Computed values

With r2SCAN+rVV10, we obtain for CrTiO3 (R-3) a largest atomic moment of 2.35 μB and a magnetisation of 0.00 T. Calculations on Al4V2O11 (P321) with r2SCAN+rVV10 yield a shear modulus of 55.3 GPa and a Young's modulus of 133 GPa. With HSE06, we obtain for sinhalite (MgAlBO4) a net magnetic moment of 0.0 μB per atom. Calculations on barium monofluoride (BaF) (Fm-3m) with PBE yield a net magnetic moment of 0.3 μB per atom. Calculations on Rb2TlLuF6 (P-1) with HSE06 yield a volume of 21 Å³ per atom. With r²SCAN, we obtain for NiMn2PN4 (Cm) a largest atomic moment of 3.25 μB and a magnetisation of 0.00 T. Calculations on KLiZnS2 (I-4m2) with HSE06 yield a calculated least direct gap of 3.78 eV. Calculations on La3Co2O7 (Imm2) with r2SCAN+U yield a calculated band gap of 0.0 eV. With r2SCAN+rVV10, we obtain for NaMnSe2 (Pm) a calculated least direct gap of 0.63 eV. Calculations on SrNi3O6 (C2/m) with r2SCAN+rVV10 yield a formation energy of -1.6 eV per atom. With r2SCAN+rVV10, we obtain for ZnMnSe2 (Pna21) a largest altermagnetic splitting of 0.11 eV, a mean altermagnetic splitting of 0.012 eV and a lead of the best altermagnetic order over the best other of 17.4 meV per magnetic atom. Measurements on Pb2CoTeO6 (cubic, Fm-3m) find a density of 8.994 g/cm³ (single crystal, X-ray density from cell). Calculations on Pb2CoTeO6 (R-3) with r2SCAN+U yield a density of 8.95 g/cm³ and an energy above competing phases of 19 meV/atom.